Calculated properties

orthorhombic CuGaTeS in I2_12_12_1 by r2SCAN meta-GGA -> volumetric mass density 5.35 g/cm^3, E_coh 3.45 eV per atom
chalcopyrite BeSnP2 by r²SCAN+rVV10 -> volumetric mass density 4.00 g/cm^3, decomposition energy (negative if stable) 0 meV per atom, E_coh 3.91 eV per atom
rhombohedral MnVS3 in R-3 by r2SCAN meta-GGA -> volumetric mass density 3.79 g/cm^3, decomposition energy (negative if stable) 46 meV per atom, E_coh 4.39 eV per atom, Fermi-level density of states 0.40 per eV per atom
orthorhombic ordered Sn0.75Si0.25O2 in Immm by r2SCAN meta-GGA -> volumetric mass density 6.45 g/cm^3, decomposition energy (negative if stable) 130 meV per atom, E_coh 5.09 eV per atom